DFT results

interface of GaAs with Al0.0625Ga0.9375As0.75Sb0.25, (110) orientation, at the in-plane lattice constant of GaAs by HSE06+SOC → conduction band offset E_c(Al0.0625Ga0.9375As0.75Sb0.25) − E_c(GaAs) 0.117 eV, valence band offset E_v(GaAs) − E_v(Al0.0625Ga0.9375As0.75Sb0.25) -0.376 eV, theoretical E_g(GaAs) 1.304 eV, theoretical E_g(Al0.0625Ga0.9375As0.75Sb0.25) 1.046 eV
Hg0.625Cd0.375S/CdS0.75Se0.25 on InP(001) by HSE06+SOC → conduction band offset E_c(CdS0.75Se0.25) − E_c(Hg0.625Cd0.375S) 0.691 eV, valence band offset E_v(Hg0.625Cd0.375S) − E_v(CdS0.75Se0.25) 0.232 eV, theoretical E_g(Hg0.625Cd0.375S) 0.926 eV, theoretical E_g(CdS0.75Se0.25) 1.848 eV
Hg0.5Zn0.5Te/InSb on MgTe(110) by HSE06+SOC (remark: this method failed a lab check: barrier for electrons) → conduction band offset E_c(InSb) − E_c(Hg0.5Zn0.5Te) 0.051 eV
interface of InxGa1−xSb (x = 0.75) with In0.6875Al0.25Ga0.0625Sb, (001) orientation, at the in-plane lattice constant of In0.8125Al0.1875Sb by HSE06+SOC (remark: a layer has next to no gap) → conduction band offset E_c(In0.6875Al0.25Ga0.0625Sb) − E_c(In0.75Ga0.25Sb) 0.301 eV, valence band offset E_v(In0.75Ga0.25Sb) − E_v(In0.6875Al0.25Ga0.0625Sb) 0.120 eV, theoretical E_g(In0.75Ga0.25Sb) 0.015 eV, theoretical E_g(In0.6875Al0.25Ga0.0625Sb) 0.436 eV
interface of HgxMg1−xTe (x = 0.375) with InSb, (110) orientation, at the in-plane lattice constant of InSb by HSE06+SOC (remark: this method failed a lab check: barrier for electrons) → conduction band offset E_c(InSb) − E_c(Hg0.375Mg0.625Te) -0.492 eV
interface of InxGa1−xSb (x = 0.125) with AlxGa1−xSb (x = 0.4375), (001) orientation, at the in-plane lattice constant of GaSb by HSE06+SOC → conduction band offset E_c(Al0.4375Ga0.5625Sb) − E_c(In0.125Ga0.875Sb) 0.429 eV, valence band offset E_v(In0.125Ga0.875Sb) − E_v(Al0.4375Ga0.5625Sb) 0.238 eV, theoretical E_g(In0.125Ga0.875Sb) 0.453 eV, theoretical E_g(Al0.4375Ga0.5625Sb) 1.120 eV
interface of In0.625Ga0.375As0.75P0.25 with InxGa1−xP (x = 0.6875), (001) orientation, at the in-plane lattice constant of InP by HSE06+SOC → conduction band offset E_c(In0.6875Ga0.3125P) − E_c(In0.625Ga0.375As0.75P0.25) 0.333 eV, valence band offset E_v(In0.625Ga0.375As0.75P0.25) − E_v(In0.6875Ga0.3125P) 0.233 eV, theoretical E_g(In0.625Ga0.375As0.75P0.25) 0.764 eV, theoretical E_g(In0.6875Ga0.3125P) 1.329 eV
interface of Ge with InxAl1−xP (x = 0.625), (110) orientation, at the in-plane lattice constant of Ge by HSE06+SOC (remark: this method failed a lab check: barrier for electrons) → conduction band offset E_c(In0.625Al0.375P) − E_c(Ge) 0.200 eV
interface of Al0.875Ga0.125As0.625Sb0.375 with InxGa1−xAs (x = 0.375), (001) orientation, at the in-plane lattice constant of InP by HSE06+SOC → conduction band offset E_c(In0.375Ga0.625As) − E_c(Al0.875Ga0.125As0.625Sb0.375) -0.820 eV, valence band offset E_v(Al0.875Ga0.125As0.625Sb0.375) − E_v(In0.375Ga0.625As) -0.090 eV, theoretical E_g(Al0.875Ga0.125As0.625Sb0.375) 1.511 eV, theoretical E_g(In0.375Ga0.625As) 0.602 eV
interface of KNbO3 with PbHfO3, (001) orientation, at the in-plane lattice constant of KNbO3 by a dielectric-dependent hybrid+SOC (remark: this method failed a lab check: barrier for electrons) → conduction band offset E_c(PbHfO3) − E_c(KNbO3) 0.872 eV
interface of In0.875Ga0.125As0.4375P0.5625 with InAs1−xPx (x = 0.3125), (110) orientation, at the in-plane lattice constant of InAs0.6875P0.3125 by HSE06+SOC → conduction band offset E_c(InAs0.6875P0.3125) − E_c(In0.875Ga0.125As0.4375P0.5625) -0.026 eV, valence band offset E_v(In0.875Ga0.125As0.4375P0.5625) − E_v(InAs0.6875P0.3125) -0.054 eV, theoretical E_g(In0.875Ga0.125As0.4375P0.5625) 0.685 eV, theoretical E_g(InAs0.6875P0.3125) 0.606 eV
Cd0.1875Mg0.8125Te/CdTe on CdTe(001) by HSE06+SOC → conduction band offset E_c(CdTe) − E_c(Cd0.1875Mg0.8125Te) -0.757 eV, valence band offset E_v(Cd0.1875Mg0.8125Te) − E_v(CdTe) -0.519 eV, theoretical E_g(Cd0.1875Mg0.8125Te) 2.543 eV, theoretical E_g(CdTe) 1.266 eV
In0.3125Al0.6875As/Al0.3125Ga0.6875As on AlAs(001) by HSE06+SOC → conduction band offset E_c(Al0.3125Ga0.6875As) − E_c(In0.3125Al0.6875As) 0.010 eV, valence band offset E_v(In0.3125Al0.6875As) − E_v(Al0.3125Ga0.6875As) -0.095 eV, theoretical E_g(In0.3125Al0.6875As) 1.776 eV, theoretical E_g(Al0.3125Ga0.6875As) 1.691 eV
interface of CdS1−xTex (x = 0.9375) with ZnxCd1−xTe (x = 0.6875), (001) orientation, at the in-plane lattice constant of MgSe0.1875Te0.8125 by HSE06+SOC → conduction band offset E_c(Zn0.6875Cd0.3125Te) − E_c(CdS0.0625Te0.9375) 0.411 eV, valence band offset E_v(CdS0.0625Te0.9375) − E_v(Zn0.6875Cd0.3125Te) -0.050 eV, theoretical E_g(CdS0.0625Te0.9375) 1.166 eV, theoretical E_g(Zn0.6875Cd0.3125Te) 1.527 eV
interface of MgS with MgS1−xSex (x = 0.125), (001) orientation, at the in-plane lattice constant of Zn0.1875Mg0.8125S by HSE06+SOC → conduction band offset E_c(MgS0.875Se0.125) − E_c(MgS) -0.060 eV, valence band offset E_v(MgS) − E_v(MgS0.875Se0.125) -0.284 eV, theoretical E_g(MgS) 4.558 eV, theoretical E_g(MgS0.875Se0.125) 4.214 eV
KTaO3/La0.5Bi0.5ScO3 on KTaO3(001) by a dielectric-dependent hybrid+SOC (remark: this method failed a lab check: barrier for electrons) → conduction band offset E_c(La0.5Bi0.5ScO3) − E_c(KTaO3) 1.003 eV
interface of Al0.3125Ga0.6875As0.5625Sb0.4375 with InxAl1−xAs (x = 0.6875), (001) orientation, at the in-plane lattice constant of GaAs0.375Sb0.625 by HSE06+SOC → conduction band offset E_c(In0.6875Al0.3125As) − E_c(Al0.3125Ga0.6875As0.5625Sb0.4375) -0.400 eV, valence band offset E_v(Al0.3125Ga0.6875As0.5625Sb0.4375) − E_v(In0.6875Al0.3125As) 0.360 eV, theoretical E_g(Al0.3125Ga0.6875As0.5625Sb0.4375) 1.026 eV, theoretical E_g(In0.6875Al0.3125As) 0.987 eV
interface of InP1−xSbx (x = 0.5) with AlxGa1−xSb (x = 0.625), (110) orientation, at the in-plane lattice constant of GaSb by HSE06+SOC → conduction band offset E_c(Al0.625Ga0.375Sb) − E_c(InP0.5Sb0.5) 0.840 eV, valence band offset E_v(InP0.5Sb0.5) − E_v(Al0.625Ga0.375Sb) -0.099 eV, theoretical E_g(InP0.5Sb0.5) 0.521 eV, theoretical E_g(Al0.625Ga0.375Sb) 1.261 eV
In0.75Ga0.25As0.3125P0.6875/In0.9375Ga0.0625P on GaAs(110) by HSE06+SOC → conduction band offset E_c(In0.9375Ga0.0625P) − E_c(In0.75Ga0.25As0.3125P0.6875) 0.050 eV, valence band offset E_v(In0.75Ga0.25As0.3125P0.6875) − E_v(In0.9375Ga0.0625P) 0.146 eV, theoretical E_g(In0.75Ga0.25As0.3125P0.6875) 1.226 eV, theoretical E_g(In0.9375Ga0.0625P) 1.421 eV
Al0.1875Ga0.8125N/Al0.375Ga0.625N on Al0.25Ga0.75N(0001) by HSE06+SOC → conduction band offset E_c(Al0.375Ga0.625N) − E_c(Al0.1875Ga0.8125N) 0.224 eV, theoretical E_g(Al0.1875Ga0.8125N) 3.612 eV, theoretical E_g(Al0.375Ga0.625N) 3.985 eV
InP0.4375Sb0.5625/In0.125Al0.875Sb on In0.6875Al0.3125Sb(001) by HSE06+SOC → conduction band offset E_c(In0.125Al0.875Sb) − E_c(InP0.4375Sb0.5625) 0.893 eV, valence band offset E_v(InP0.4375Sb0.5625) − E_v(In0.125Al0.875Sb) 0.053 eV, theoretical E_g(InP0.4375Sb0.5625) 0.137 eV, theoretical E_g(In0.125Al0.875Sb) 1.082 eV
interface of In0.125Al0.25Ga0.625As0.25P0.25Sb0.5 with Hg0.25Zn0.375Mg0.375S0.4375Se0.5625, (110) orientation, at the in-plane lattice constant of InP by HSE06+SOC (remark: this method failed a lab check: barrier for electrons) → conduction band offset E_c(Hg0.25Zn0.375Mg0.375S0.4375Se0.5625) − E_c(In0.125Al0.25Ga0.625As0.25P0.25Sb0.5) -0.562 eV
LaSc0.75In0.25O3/PbHfO3 on NdScO3(001) by a dielectric-dependent hybrid+SOC (remark: this method failed a lab check: barrier for electrons) → conduction band offset E_c(PbHfO3) − E_c(LaSc0.75In0.25O3) -2.729 eV
β-Al0.5In0.25Ga1.25O3/β-Al0.75Ga1.25O3 on β-Ga2O3(010) by a dielectric-dependent hybrid+SOC → conduction band offset E_c(β-Al0.75Ga1.25O3) − E_c(β-Al0.5In0.25Ga1.25O3) 0.542 eV, theoretical E_g(β-Al0.5In0.25Ga1.25O3) 5.172 eV, theoretical E_g(β-Al0.75Ga1.25O3) 5.781 eV
InAs0.5625P0.4375/InAs0.3125P0.6875 on InP(110) by HSE06+SOC → conduction band offset E_c(InAs0.3125P0.6875) − E_c(InAs0.5625P0.4375) 0.094 eV, valence band offset E_v(InAs0.5625P0.4375) − E_v(InAs0.3125P0.6875) 0.158 eV, theoretical E_g(InAs0.5625P0.4375) 0.791 eV, theoretical E_g(InAs0.3125P0.6875) 1.043 eV
interface of AlxGa1−xSb (x = 0.4375) with InxAl1−xAs (x = 0.875), (001) orientation, at the in-plane lattice constant of GaSb by HSE06+SOC → conduction band offset E_c(In0.875Al0.125As) − E_c(Al0.4375Ga0.5625Sb) -1.101 eV, valence band offset E_v(Al0.4375Ga0.5625Sb) − E_v(In0.875Al0.125As) 0.430 eV, theoretical E_g(Al0.4375Ga0.5625Sb) 1.120 eV, theoretical E_g(In0.875Al0.125As) 0.448 eV
In0.375Al0.4375Ga0.1875As/In0.125Ga0.875As0.8125Sb0.1875 on InP(001) by HSE06+SOC → conduction band offset E_c(In0.125Ga0.875As0.8125Sb0.1875) − E_c(In0.375Al0.4375Ga0.1875As) -0.258 eV, valence band offset E_v(In0.375Al0.4375Ga0.1875As) − E_v(In0.125Ga0.875As0.8125Sb0.1875) -0.433 eV, theoretical E_g(In0.375Al0.4375Ga0.1875As) 1.276 eV, theoretical E_g(In0.125Ga0.875As0.8125Sb0.1875) 0.585 eV
interface of InxGa1−xSb (x = 0.5) with InxAl1−xSb (x = 0.4375), (001) orientation, at the in-plane lattice constant of In0.5Ga0.5Sb by HSE06+SOC → conduction band offset E_c(In0.4375Al0.5625Sb) − E_c(In0.5Ga0.5Sb) 0.623 eV, valence band offset E_v(In0.5Ga0.5Sb) − E_v(In0.4375Al0.5625Sb) 0.256 eV, theoretical E_g(In0.5Ga0.5Sb) 0.241 eV, theoretical E_g(In0.4375Al0.5625Sb) 1.120 eV
interface of InAs with Al0.625Ga0.375As0.125Sb0.875, (001) orientation, at the in-plane lattice constant of InAs by HSE06+SOC → conduction band offset E_c(Al0.625Ga0.375As0.125Sb0.875) − E_c(InAs) 1.343 eV, valence band offset E_v(InAs) − E_v(Al0.625Ga0.375As0.125Sb0.875) -0.298 eV, theoretical E_g(InAs) 0.300 eV, theoretical E_g(Al0.625Ga0.375As0.125Sb0.875) 1.345 eV
interface of LaScO3 with KTaO3, (001) orientation, at the in-plane lattice constant of BiSc0.75Lu0.25O3 by a dielectric-dependent hybrid+SOC (remark: this method failed a lab check: barrier for electrons) → conduction band offset E_c(KTaO3) − E_c(LaScO3) -2.460 eV
interface of GaAs0.375P0.25Sb0.375 with Ge, (110) orientation, at the in-plane lattice constant of Ge by HSE06+SOC (remark: this method failed a lab check: barrier for electrons) → conduction band offset E_c(Ge) − E_c(GaAs0.375P0.25Sb0.375) -0.183 eV
interface of AlxGa1−xP (x = 0.6875) with GaAs, (001) orientation, at the in-plane lattice constant of GaAs by HSE06+SOC → conduction band offset E_c(GaAs) − E_c(Al0.6875Ga0.3125P) 0.175 eV, valence band offset E_v(Al0.6875Ga0.3125P) − E_v(GaAs) -0.709 eV, theoretical E_g(Al0.6875Ga0.3125P) 1.838 eV, theoretical E_g(GaAs) 1.304 eV